| formula | space group | system | theory | remark | result | experimental value |
|---|---|---|---|---|---|---|
| SrMgTaN3 | Cmcm | - | DFT-r2SCAN | - | mean specific surface energy of the Wulff polyhedron 1.09 J/m^2; dominant facet family's share of the equilibrium crystal shape (ECS) area 44 %; flatness of the equilibrium crystal shape 1.49; Wulff shape elongation 1.23; sphericity of the equilibrium crystal shape 0.82; formation energy E_f of 5 nm NPs -1.192 eV/atom | - |
| copper iridium oxide Cu2Ir13O30 | Pm, monoclinic | - | DFT-r2SCAN | - | mean specific surface energy of the Wulff polyhedron 1.08 J/m^2; dominant facet family's share of the equilibrium crystal shape (ECS) area 54 %; flatness of the equilibrium crystal shape 2.33; Wulff shape elongation 1.25; sphericity of the equilibrium crystal shape 0.77; formation energy E_f of 5 nm NPs -0.751 eV/atom | - |
| La3Co4Si2B2Br | I-4m2 | - | DFT-PBEsol | - | mean specific surface energy of the Wulff polyhedron 0.83 J/m^2; dominant facet family's share of the equilibrium crystal shape (ECS) area 60 %; flatness of the equilibrium crystal shape 3.18; Wulff shape elongation 1; sphericity of the equilibrium crystal shape 0.74; formation energy E_f of 5 nm NPs -0.611 eV/atom | - |
| CsTi3O6 | Immm | - | r2SCAN+rVV10 | - | mean specific surface energy of the Wulff polyhedron 0.68 J/m^2; dominant facet family's share of the equilibrium crystal shape (ECS) area 37 %; flatness of the equilibrium crystal shape 1.97; Wulff shape elongation 1.39; sphericity of the equilibrium crystal shape 0.82; formation energy E_f of 5 nm NPs -3.083 eV/atom | - |
| CsHf12B16Bi7 | P3m1 | - | r2SCAN+rVV10 | - | mean specific surface energy of the Wulff polyhedron 0.56 J/m^2; dominant facet family's share of the equilibrium crystal shape (ECS) area 75 %; flatness of the equilibrium crystal shape 6.47; Wulff shape elongation 1; sphericity of the equilibrium crystal shape 0.56; formation energy E_f of 5 nm NPs -0.648 eV/atom | - |
| NaTi4Ta14Re16Bi4 | P4/mmm | - | DFT-r2SCAN | - | mean specific surface energy of the Wulff polyhedron 0.67 J/m^2; dominant facet family's share of the equilibrium crystal shape (ECS) area 82 %; flatness of the equilibrium crystal shape 8.74; Wulff shape elongation 1; sphericity of the equilibrium crystal shape 0.47 | - |
| gallium tungsten molybdenum telluride Ga2W3Mo3Te6 | P-6, hexagonal | - | r2SCAN+rVV10 | - | mean specific surface energy of the Wulff polyhedron 0.34 J/m^2; flatness of the equilibrium crystal shape 1; Wulff shape elongation 4.69; sphericity of the equilibrium crystal shape 0.72; formation energy E_f of 5 nm NPs -0.025 eV/atom | - |
| indium vanadium chloride In2V3Cl8 | P6_3/mmc, hexagonal | - | r2SCAN+rVV10 | - | mean specific surface energy of the Wulff polyhedron 0.20 J/m^2; dominant facet family's share of the equilibrium crystal shape (ECS) area 68 %; flatness of the equilibrium crystal shape 4; Wulff shape elongation 1; formation energy E_f of 5 nm NPs -1.429 eV/atom | - |
| Zr5Si3O | P6_3/mcm, hexagonal | face: (0 0 1) | DFT-r2SCAN | - | mean specific surface energy of the Wulff polyhedron 1.97 J/m^2; dominant facet family's share of the equilibrium crystal shape (ECS) area 42 %; flatness of the equilibrium crystal shape 1.23; Wulff shape elongation 1; sphericity of the equilibrium crystal shape 0.97; formation energy E_f of 5 nm NPs -1.133 eV/atom | - |
| W2O3(PO4)2 | P4_2/m, tetragonal | - | r2SCAN+rVV10 | - | mean specific surface energy of the Wulff polyhedron 0.63 J/m^2; dominant facet family's share of the equilibrium crystal shape (ECS) area 69 %; flatness of the equilibrium crystal shape 1; Wulff shape elongation 1.84; sphericity of the equilibrium crystal shape 0.80; formation energy E_f of 5 nm NPs -2.230 eV/atom | - |
| aluminum boride AlB2 | P6/mmm, hexagonal | face: (0 0 1) | r2SCAN+rVV10 | - | mean specific surface energy of the Wulff polyhedron 1.71 J/m^2; dominant facet family's share of the equilibrium crystal shape (ECS) area 45 %; flatness of the equilibrium crystal shape 1.46; Wulff shape elongation 1; sphericity of the equilibrium crystal shape 0.93; formation energy E_f of 5 nm NPs 0.063 eV/atom | - |
| hcp Au | - | - | r2SCAN+rVV10 | - | mean specific surface energy of the Wulff polyhedron 1.29 J/m^2; dominant facet family's share of the equilibrium crystal shape (ECS) area 20 %; flatness of the equilibrium crystal shape 1; Wulff shape elongation 1.01; sphericity of the equilibrium crystal shape 0.97; formation energy E_f of 5 nm NPs 0.177 eV/atom | Au (Fm-3m): mean surface energy 1.41 J/m² (near melting point) |
| Pd15Se2 | P-4m2 | - | r2SCAN+rVV10 | with most of the surface rearranged | mean specific surface energy of the Wulff polyhedron 1.04 J/m^2; dominant facet family's share of the equilibrium crystal shape (ECS) area 50 %; flatness of the equilibrium crystal shape 2.55; Wulff shape elongation 1; sphericity of the equilibrium crystal shape 0.81; formation energy E_f of 5 nm NPs 0.099 eV/atom | - |
| potassium europium silicide KEuSi | Cmcm, orthorhombic | - | r2SCAN+rVV10 | - | mean specific surface energy of the Wulff polyhedron 0.31 J/m^2; dominant facet family's share of the equilibrium crystal shape (ECS) area 52 %; flatness of the equilibrium crystal shape 2.31; Wulff shape elongation 1.24; sphericity of the equilibrium crystal shape 0.78; formation energy E_f of 5 nm NPs -0.215 eV/atom | - |
| silver nickel oxide AgNiO2 | P1, triclinic | - | DFT-r2SCAN | - | mean specific surface energy of the Wulff polyhedron 0.54 J/m^2; dominant facet family's share of the equilibrium crystal shape (ECS) area 58 %; flatness of the equilibrium crystal shape 2.5 | - |
| tantalum carbide Ta8C7 | Fm-3m, cubic | - | DFT-r2SCAN | - | mean specific surface energy of the Wulff polyhedron 1.80 J/m^2; flatness of the equilibrium crystal shape 1; Wulff shape elongation 1; formation energy E_f of 5 nm NPs -0.475 eV/atom | - |
| RbAl4Sb3Te2 | P-4m2 | - | r2SCAN+rVV10 | - | mean specific surface energy of the Wulff polyhedron 0.56 J/m^2; dominant facet family's share of the equilibrium crystal shape (ECS) area 39 %; flatness of the equilibrium crystal shape 1.76; Wulff shape elongation 1; sphericity of the equilibrium crystal shape 0.89; formation energy E_f of 5 nm NPs -0.357 eV/atom | - |
| zinc nitride Zn3N2 | P6_3mc, hexagonal | - | DFT-r2SCAN | - | mean specific surface energy of the Wulff polyhedron 0.61 J/m^2; dominant facet family's share of the equilibrium crystal shape (ECS) area 49 %; flatness of the equilibrium crystal shape 1.91; Wulff shape elongation 1; sphericity of the equilibrium crystal shape 0.82; formation energy E_f of 5 nm NPs 0.098 eV/atom | - |
| CsSc12Zr8B4S18 | Pmm2, orthorhombic | - | r2SCAN+rVV10 | - | mean specific surface energy of the Wulff polyhedron 0.60 J/m^2; dominant facet family's share of the equilibrium crystal shape (ECS) area 69 %; flatness of the equilibrium crystal shape 3.96; Wulff shape elongation 1.02; sphericity of the equilibrium crystal shape 0.65; formation energy E_f of 5 nm NPs -1.729 eV/atom | - |
| Dy2O3 | P-3m1 | - | DFT-r2SCAN | - | mean specific surface energy of the Wulff polyhedron 1.09 J/m^2; dominant facet family's share of the equilibrium crystal shape (ECS) area 69 %; flatness of the equilibrium crystal shape 1.18; Wulff shape elongation 1; sphericity of the equilibrium crystal shape 0.87; formation energy E_f of 5 nm NPs -3.741 eV/atom | - |
| cesium yttrium telluride CsYTe2 | R-3m, rhombohedral | - | r2SCAN+rVV10 | - | mean specific surface energy of the Wulff polyhedron 0.38 J/m^2; dominant facet family's share of the equilibrium crystal shape (ECS) area 79 %; flatness of the equilibrium crystal shape 1; Wulff shape elongation 1.04; sphericity of the equilibrium crystal shape 0.86; formation energy E_f of 5 nm NPs -1.544 eV/atom | - |
| Tl2HfO3 | Pnma | - | DFT-r2SCAN | with most of the surface rearranged | mean specific surface energy of the Wulff polyhedron 0.27 J/m^2; dominant facet family's share of the equilibrium crystal shape (ECS) area 75 %; flatness of the equilibrium crystal shape 1.3; Wulff shape elongation 1.94; sphericity of the equilibrium crystal shape 0.79; formation energy E_f of 5 nm NPs -2.126 eV/atom | - |
| TiV4W8Hg2 | C2/m | - | DFT-r2SCAN | - | mean specific surface energy of the Wulff polyhedron 0.82 J/m^2; dominant facet family's share of the equilibrium crystal shape (ECS) area 80 %; flatness of the equilibrium crystal shape 7.32; Wulff shape elongation 1.01; sphericity of the equilibrium crystal shape 0.51; formation energy E_f of 5 nm NPs 0.131 eV/atom | - |
| Sc2CBr | P6_3/mmc, hexagonal | - | DFT-r2SCAN | - | mean specific surface energy of the Wulff polyhedron 0.84 J/m^2; dominant facet family's share of the equilibrium crystal shape (ECS) area 49 %; flatness of the equilibrium crystal shape 2.21; Wulff shape elongation 1; sphericity of the equilibrium crystal shape 0.82; formation energy E_f of 5 nm NPs -1.063 eV/atom | - |
| Hg2GeSiP4 | I-42m, tetragonal | face: (0 0 1) | r2SCAN+rVV10 | with most of the surface rearranged | mean specific surface energy of the Wulff polyhedron 0.66 J/m^2; dominant facet family's share of the equilibrium crystal shape (ECS) area 44 %; flatness of the equilibrium crystal shape 1.08; Wulff shape elongation 1; sphericity of the equilibrium crystal shape 0.97; formation energy E_f of 5 nm NPs 0.131 eV/atom | - |
| vanadium oxide V2O5 | P4/n, tetragonal | - | DFT-r2SCAN | - | mean specific surface energy of the Wulff polyhedron 0.25 J/m^2; dominant facet family's share of the equilibrium crystal shape (ECS) area 39 %; flatness of the equilibrium crystal shape 2.71; Wulff shape elongation 1; sphericity of the equilibrium crystal shape 0.80; formation energy E_f of 5 nm NPs -2.448 eV/atom | - |
| potassium calcium tantalum arsenide K2CaTaAs3 | Pnma, orthorhombic | - | DFT-r2SCAN | - | mean specific surface energy of the Wulff polyhedron 0.29 J/m^2; dominant facet family's share of the equilibrium crystal shape (ECS) area 38 %; flatness of the equilibrium crystal shape 1.83; Wulff shape elongation 1.83; sphericity of the equilibrium crystal shape 0.80; formation energy E_f of 5 nm NPs -0.644 eV/atom | - |
| Zr2CuSi2PSe | P4/nmm, tetragonal | - | r2SCAN+rVV10 | - | mean specific surface energy of the Wulff polyhedron 0.79 J/m^2; dominant facet family's share of the equilibrium crystal shape (ECS) area 68 %; flatness of the equilibrium crystal shape 4.67; Wulff shape elongation 1; sphericity of the equilibrium crystal shape 0.65; formation energy E_f of 5 nm NPs -0.838 eV/atom | - |
| Rb6C32Te9 | Pmm2, orthorhombic | - | r2SCAN+rVV10 | - | mean specific surface energy of the Wulff polyhedron 0.32 J/m^2; dominant facet family's share of the equilibrium crystal shape (ECS) area 82 %; flatness of the equilibrium crystal shape 10.55; Wulff shape elongation 1.02; sphericity of the equilibrium crystal shape 0.43 | - |
| ZnNi12O6(OH)8F6 | C2/m, monoclinic | - | r2SCAN+U | - | mean specific surface energy of the Wulff polyhedron 0.52 J/m^2; dominant facet family's share of the equilibrium crystal shape (ECS) area 33 %; flatness of the equilibrium crystal shape 1.33; sphericity of the equilibrium crystal shape 0.77 | - |
| HfMo6S14Br6Cl6 | R-3m, rhombohedral | - | r2SCAN+D4 | - | mean specific surface energy of the Wulff polyhedron 0.16 J/m^2; dominant facet family's share of the equilibrium crystal shape (ECS) area 51 %; flatness of the equilibrium crystal shape 1.9; Wulff shape elongation 1; formation energy E_f of 5 nm NPs -0.896 eV/atom | - |
| scandium oxide Sc2O3 | R-3c, rhombohedral | - | DFT-r2SCAN | - | mean specific surface energy of the Wulff polyhedron 1.48 J/m^2; dominant facet family's share of the equilibrium crystal shape (ECS) area 55 %; flatness of the equilibrium crystal shape 1; Wulff shape elongation 1.01; sphericity of the equilibrium crystal shape 0.93; formation energy E_f of 5 nm NPs -3.681 eV/atom | - |